{"formula": "gaseous VCl3(NHtBu)", "case": "name: (tert-butylamido)trichlorovanadium", "xc": "binary-encounter-Bethe (BEB) theory on Hartree-Fock orbitals with an ωB97M-V threshold", "remark": "not checked against measurements; its ionization threshold is unsure", "peak total electron-impact ionisation cross-section [Å²]": 23.4, "peak position of the electron-impact ionization cross section [eV]": 77}
{"formula": "gaseous Al(NEtMe)2", "case": "name: bis(ethylmethylamido)aluminium", "xc": "binary-encounter-Bethe (BEB) theory on Hartree-Fock orbitals with an ωB97M-V threshold", "remark": "this method missed its lab check", "peak total electron-impact ionisation cross-section [Å²]": 23.7}
{"formula": "gaseous NbCl5(py)", "case": "name: pentachloro(pyridine)niobium", "xc": "binary-encounter-Bethe (BEB) theory on G0W0 levels//ωB97X-D3(BJ)", "remark": "not checked against measurements", "peak total electron-impact ionisation cross-section [Å²]": 35.4, "peak position of the electron-impact ionization cross section [eV]": 70}
{"formula": "gaseous NbF5(thf)", "case": "name: pentafluoro(tetrahydrofuran)niobium", "xc": "binary-encounter-Bethe (BEB) theory on Hartree-Fock orbitals with an ωB97M-V threshold", "remark": "not checked against measurements", "peak total electron-impact ionisation cross-section [Å²]": 17.7, "peak position of the electron-impact ionization cross section [eV]": 104}